First-principles data

When a C atom (bonded to 3 H and N; one of 6 alike) of intact adsorbed SiH(NMe2)3 on O-precovered Ru(0001) (0.25 ML, hcp sites, 2×2) (coverage 0.99 × 10¹⁴ cm⁻²) is calculated with r2SCAN ΔSCF on r2SCAN+rVV10 geometries (remark: not checked against measurements; at best metastable, as a reacted form is lower; the hole is probably overscreened in this small cell), the C 1s core-level shift (CLS) referenced to C with 3 H and one N as bonded neighbors in the free SiH(NMe2)3 molecule, corrected by adding the work function of the adsorbate-free surface is 0.27 eV and the final-state (screening) part of the C 1s shift (relative to C bonded to 3 H and N in gaseous SiH(NMe2)3, after adding the adsorbate-free surface's work function) is -1.54 eV.

We ran r2SCAN with HSE06 band edges on Ti on Zr's site in HfZrO4 (P21) (an ordered alloy, with the pure elements as reservoirs) (remark: not checked against measurements) and found that its formation energy with the Fermi level at midgap is 1.76 eV and its preferred defect charge q with the electron chemical potential at mid-gap is 0.00 e.

When interstitial H at the coherent twin boundary on (111) in copper (Cu) (Fm-3m) is calculated with r²SCAN, the Q_Bader(H), lowest-energy fault site is -0.28 e, the d_min(H–X) at the minimum-energy site in the fault, X = any neighbouring atom is 1.823 Å, the QTAIM charge of H at a site remote from the fault is -0.28 e, the nearest-neighbor distance of H far from the fault is 1.827 Å and the ΔV_rel at a site remote from the fault plane is 2.8 Å³.

When Ruddlesden-Popper Sr2TiO4 with 2 Sr replaced by La and 2 Ti replaced by Al per 4 formula units (lowest arrangement found, stress-free, space group Pmma, the ideal Ruddlesden-Popper cell's axes a ≤ b, single domain at 0 K and fixed strain) is calculated with r2SCAN+rVV10 with PBEsol's Born charges and ε∞ (remark: this method missed its lab check), the average static dielectric constant is 24.0, the static dielectric constant ε_0 in the a direction is 26.1, the total (electronic + ionic) dielectric constant along b is 26.1 and the static permittivity ε_c is 19.9.

When the reaction C3H9OSi* + H2O → C3H10OSi + OH* at a full inhibitor layer of (dimethylamino)trimethylsilane (bound by SiMe3(NMe2) + H* → SiC3H9* + C2H7N; 2.5 per nm²) on amorphous HfO2 surface with an OH density of 6.7 nm⁻² (1.19 nm² of surface per supercell) is calculated with HSE06-D3(BJ)//r2SCAN+rVV10 (remark: r2SCAN+rVV10 missed its lab check on layers' densities and losses; one patch of a glass that a learned potential made), the activation energy from the adsorbed state is 1.09 eV, the transition-state level, with the zero of energy at the separated reactants is 0.21 eV, the ΔE_rxn (separated reactants → adsorbed products) is -0.12 eV, the ΔE, separated reactants → separated products is 0.62 eV and the byproduct desorption energy, E_des is 0.74 eV.

We ran PBE0-D3(BJ)//ωB97X-D3(BJ) on the gas-phase dissociation ZnMe(hmds) → ZnMe + hmds (hmds: bis(trimethylsilyl)amido) (remark: not checked against measurements) and found that its bond dissociation energy D_0 is 3.92 eV.

When an O atom (neighbours Ga at 1.80 Å (which has 3 O), Zn at 1.94 Å (5 O), In at 2.11 Å (6 O); 2.75 Å from the defect) at an O vacancy (charge +1; the missing O was bonded to 1 In, 1 Ga and 2 Zn; nearest metals Ga at 1.8 Å, Zn at 2.1 Å, In at 2.3 Å, Zn at 2.7 Å and Ga at 3.5 Å) in amorphous InGaZnO4 (cooled at 270 K/ps) is calculated with r²SCAN (remark: not checked against measurements; a learned potential made the glass; it may ionize in a larger cell; this form is never the stable one in HSE06), the isotropic hyperfine interaction constant of the ¹⁷O nucleus is -45.7 MHz, the ¹⁷O hyperfine tensor eigenvalue closest to zero is -31.0 MHz, the intermediate-magnitude principal value of the ¹⁷O hyperfine tensor is -31.1 MHz and the ¹⁷O hyperfine tensor eigenvalue of greatest magnitude is -75.1 MHz.

We ran RPBE on rescaled r2SCAN geometries on Ar migration by the interstitial mechanism in Mo (Im-3m) (remark: not checked against measurements) and found that its classical energy barrier to three-dimensional migration (no ZPE) is 0.18 eV and its ZPE-corrected 3D migration barrier (ZPE from r2SCAN) is 0.16 eV.

We ran r2SCAN + T-matrix and Boltzmann transport on Cl_i in cubic diamond (carbon) (q = -1, n_def = 1 × 10²⁰ cm⁻³, no scattering by free carriers) (remark: this method missed its lab check on dopants that give free carriers) and found that its suppression of the phonon thermal conductivity at 300 K is 75 % and its 300 K thermal resistivity rise due to defects is 1.3 m K/kW.

When an O atom (in C2F3O2; bonded to C, and to Zr of the surface; one of 2 alike) of the adsorbed product of the step OH* + CF3COOH → O2CCF3* + H2O on hydroxylated monoclinic ZrO2(-111) surface (4.5 bridging OH/nm²) (coverage 0.75 × 10¹⁴ cm⁻²) is calculated with r2SCAN ΔSCF on r2SCAN+rVV10 geometries (remark: its lab check passed, but had no case like this; the product may have lower forms), the O 1s core-level binding energy (CLBE, from the surface's pre-adsorption vacuum level, aligned to one measured peak) is 537.13 eV, the binding energy offset of the oxygen 1s photoemission peak from the substrate's own peak is 2.47 eV, the initial-state O 1s chemical shift referenced to the substrate signal is 1.29 eV and the final-state component of the O 1s CLS (referenced to the substrate line) is 1.18 eV.

We ran B2GP-PLYP-D3(BJ)//ωB97X-D3(BJ) on the gas-phase dissociative ionization e⁻ + La(vinyl)Cl2 → La(vinyl)Cl + Cl⁺ + 2 e⁻ (remark: not checked against measurements) and found that its 0 K thermochemical threshold energy is 18.23 eV.

We ran rev-vdW-DF2 on Al-terminated Al3Ta(110) with an adlayer of CH3O (slab area 1.4 × 10⁻¹⁴ cm² per cell) and found that its work function Φ at 0.7 nm⁻² is 3.82 eV, its mean Bader charge per adsorbate at 0.7 per nm² is -0.97 e, its work function Φ at 2.9 nm⁻² is 3.37 eV, its mean Bader charge per adsorbate at 2.9 per nm² is -0.96 e, its work function Φ at 4.3 nm⁻² is 3.09 eV and its mean Bader charge per adsorbate at 4.3 per nm² is -0.96 e.

We ran HSE06-D3(BJ)//r2SCAN+rVV10 with a CCSD(T) cluster correction on the reaction O-H* + SiMe3(NHSiMe3) → O-SiMe2(NHSiMe3)* + CH4 (first ligand exchange) on OH-terminated amorphous SiO2 (4.1 OH nm⁻²) (simulation box cross-sectional area: 1.45 nm2) (remark: not checked against measurements; one patch of a glass that a learned potential made) and found that its ΔE_ads of the pre-reaction complex (negative when bound) is -1.22 eV, its E(separated products) − E(separated reactants) is -1.99 eV, its net energy change for adsorption plus surface reaction, starting from separated reactants and excluding product desorption is -2.25 eV and its energy cost of releasing the product molecule from the surface into the gas phase is 0.26 eV.

We ran r2SCAN+rVV10 on the reaction SiHCl* → Si* + HCl(g) (elimination from an adsorbed fragment; the group's Cl leaves with one of its own H atoms) bridging the two atoms of one dimer (Ge and Ge) on otherwise adsorbate-free Si(001)-(2×1) capped by one monolayer of Ge (slab model with a 2.36 nm² lateral cell) (remark: not checked against measurements) and found that its reaction barrier is 2.22 eV, its ΔE‡_rev (referenced to an intermediate) is 0.63 eV and its maximum uphill energy along the full pathway through desorption, from any state to any later one is 2.35 eV.

When an adlayer of CO on Al-terminated Al3Ti(110) (1.4 nm² cell) is calculated with optB88-vdW//rev-vdW-DF2 (remark: not checked against measurements; the surface itself rearranges; at best metastable in rev-vdW-DF2), the mean energy of adsorption per adsorbed species at 10.7 nm⁻² (more negative = stronger binding, zero = unbound) is -0.88 eV and the mean energy of adsorption per adsorbed species at 12.9 nm⁻² (more negative = stronger binding, zero = unbound) is -0.82 eV.

When a surface Si atom (bonded to 4 Ni and Si, and to O of the adsorbate; 0.1 Å above the adsorbate-free surface's top heavy atom; one of 2 alike) beside reacted acetic acid (split into C2H3O (on Ni and Si) and OH (on Si)) on bare, unpassivated NiSi(010) (space group No. 62, Pnma setting, b shortest) (coverage 0.89 × 10¹⁴ cm⁻²) is calculated with r2SCAN on r2SCAN+rVV10 geometries (remark: the thin slab distorts; the surface is metastable, as it has a lower form; other products may be lower), the ground-state q_Bader(Si) is 1.21 e, the Bader charge on Si in the core-hole state, including the charge of the hole is 0.52 e and the spread of initial-state Si 2p3/2 binding-energy shifts over like sites (maximum minus minimum) is 0.07 eV.

We ran r²SCAN on an O atom (bonded to 1 In and 2 Ga at 1.82 to 2.20 Å) in amorphous indium gallium zinc oxide with an atomic ratio of In:Ga:Zn = 2:3:1 (pristine, quenched model 1) (remark: such values missed their lab check; a learned potential made the glass) and found that its ¹⁷O quadrupole coupling C_Q (eQV_zz/h) is 4.68 MHz and its asymmetry parameter of the nuclear quadrupole interaction is 0.73.

When O_Ti in TiSi2(131) (C54 phase, Si/Ti termination, site depth 4.6 Å) (axis convention a < b < c, O relaxes away from the substitutional site) is calculated with rev-vdW-DF2 (remark: this method missed its lab check on pure metals), the O_Ti defect formation energy with chemical potentials from gas-phase H2O minus H2 for O and the elemental solid for Ti is 3.28 eV.

When an isolated slab with 6 metal-atom layers built from bulk P42/nmc Hf0.5Zr0.5O2 in the (101) orientation (indexed on a 3.6 × 3.6 × 5.2 Å cell, Hf and Zr in alternate planes, bare, doped with 1 Ge for Hf per 45 Å² cell, dopants in the outermost cation layer) is calculated with r2SCAN+rVV10 (remark: not checked against measurements), the energy to incorporate germanium from rutile-structured GeO2 while expelling monoclinic HfO2 is 0.193 eV per Ge and the doping-induced change in the vacuum level difference (dopant-side surface minus opposite surface) is -0.01 eV.

When an O atom (bonded to 3 In and 1 Zn at 1.95 to 2.23 Å) in amorphous indium gallium zinc oxide with an atomic ratio of In:Ga:Zn = 5:1:3 (pristine, quenched model 2) is calculated with HSE06 on r2SCAN geometries (remark: such values missed their lab check; a learned potential made the glass), the ¹⁷O quadrupole coupling C_Q (eQV_zz/h) is 2.11 MHz.

We ran LDA on wurtzite GaN with B on 25% of the cation sites (stress-free, one quasi-random Ga36B12N48 cell) (remark: the same calculation in r2SCAN+rVV10 missed its lab check) and found that its ε_∞ perpendicular to c is 5.55 and its high-frequency dielectric constant parallel to the c axis is 5.82.

When Mo(CO)6 adsorbed on a full inhibitor layer of ethanethiol (bound by EtSH → C2H5S* + ½ H2; 6.1 per nm²) on clean (110) surface of tungsten (1.48 nm² of surface per supercell) is calculated with r2SCAN+rVV10, the closest approach of the molecule's O to any inhibitor H atom is 2.60 Å, the precursor Mo height above the top non-hydrogen atom of the undisturbed layer is 3.8 Å and the sum of the Bader net atomic charges over the adsorbed molecule is -0.04 e.

When the reaction HCO* → CH* + O* on Si-terminated MnP-type RhSi(011) (axes b < a < c) is calculated with RPBE//rev-vdW-DF2 (remark: not checked against measurements), the reaction energy relative to isolated adsorbed species, without coadsorbate interactions is 0.70 eV.

When Ir interstitial in a-TiN (relaxed from the largest voids, site-averaged) is calculated with r²SCAN (remark: not checked against measurements; a learned potential made the glass), the solution energy referenced to bulk Ir is 0.89 eV.

We ran HSE06 on r2SCAN geometries on an O atom (bonded to 2 In and 2 Ga at 1.88 to 2.19 Å) in amorphous InGaO_x (In/Ga = 3/1) (pristine, quenched model 4) (remark: such values missed their lab check; a learned potential made the glass) and found that its ¹⁷O quadrupole coupling C_Q (eQV_zz/h) is -2.74 MHz.

We ran GGA-PBEsol on the P21/c monoclinic phase of ZrO2 with Ni dopants at 9.38% of cation sites and charge-neutralizing O vacancies at 4.69% of sites (zero external stress, random alloy modelled by one Zr29Ni3O61 SQS) (remark: not checked against measurements) and found that its pseudocubic lattice parameter, shortest axis is 5.132 Å, its intermediate edge length of the pseudocubic cell is 5.165 Å and its largest pseudocubic lattice parameter is 5.295 Å.

When Cu_Mo in a-MoN (average over sites) is calculated with r²SCAN (remark: a learned potential made the glass), the Q_B(Cu) is 0.52 e, the Bader volume of Cu is 10.9 Å³, the Cu magnetic moment is 0.0 Bohr magnetons and the d_NN of Cu is 1.97 Å.

When initially bare bixbyite-type In2O3(111) after O → 2 F exchange at 10.1 O sites per nm² (periodic surface cell, 1.78 nm² in area) is calculated with r2SCAN+rVV10 (remark: a rebuilt layer, which a real surface needn't reach), the mean QTAIM (Bader) atomic charge in the starting surface, surface In subsequently bonded to 2 added F is 1.93 e, the final-state mean Bader charge of surface indium bonded to 2 added F is 2.02 e, the average initial length of the In–O back bonds left unbroken by the modification, for surface In atoms that bond to 2 added F is 2.182 Å and the mean bond distance from surface In carrying 2 added F to its back-bonded O neighbors, intact bonds, after modification is 2.179 Å.

When Vac_In-N_P in zinc-blende indium phosphide (F-43m) (lowest-energy structure taken separately for each charge) is calculated with r²SCAN, the relaxation volume for q = -2, E_F at the VBM is -30.4 Å³, the relaxation volume ΔV_rel of the -2 charge state, Fermi energy at the conduction band edge is -57.8 Å³, the biaxial strain coefficient of the defect formation energy ((001) plane, tensile positive), lowest value over all orientations, charge state -2, Fermi energy at the valence-band edge is 100 meV/%, the biaxial strain coefficient of the defect formation energy ((001) plane, tensile positive), highest value over all orientations, charge state -2, Fermi energy at the valence-band edge is 126 meV/%, the rate of change of the formation energy with uniaxial-stress tensile strain along [110], q = -2, Fermi energy at the valence band edge, lowest value over orientations is 30 meV/% and the max ∂E_form/∂ε for [110] uniaxial stress, tension positive, maximum taken over orientations, charge state q = -2, ε_F = VBM is 96 meV/%.

We ran RPBE on Cr on Ni's site at the 1/2⟨110⟩ edge dislocation in Ni (Fm-3m) (Burgers vector 1/2⟨110⟩, line along ⟨112⟩, glide plane (111), one defect per 8.7 Å of line) (remark: the guest's moment changes sign between sites or methods) and found that its Hirshfeld μ(Cr), core site is 2.38 Bohr magnetons.

We ran r2SCAN+rVV10 on Au_2 on O-terminated TiN(111), O filling every site of the next N layer (lowest-energy geometry found, no chemical reaction with the support) (remark: this method missed its lab check; rests on an intact structure that is metastable against reacting with the surface; an idealized termination) and found that its binding energy per atom relative to isolated adatoms (positive = bound) is 1.14 eV and its energy required to detach a single atom from the cluster onto the bare surface as an isolated adatom is 2.28 eV.

When the gas-phase dissociative ionization e⁻ + Rh(thd) → Rh + thd⁺ (rearranged) + 2 e⁻ (thd: 2,2,6,6-tetramethyl-3,5-heptanedionato) is calculated with B2GP-PLYP-D3(BJ)//ωB97X-D3(BJ) (remark: not checked against measurements; a ground state's spin is unsure; an atom's spin-orbit lowering may be too small), the 0 K thermochemical threshold energy is 9.36 eV.